Simulation summary

Ca5Au2 (space group C2/c) / DFT-r2SCAN / shear modulus G 12 GPa / E 32 GPa
Ba4Ag4Si2Te9 (space group Pbam) / DFT-r2SCAN / shear modulus G 18 GPa / E 47 GPa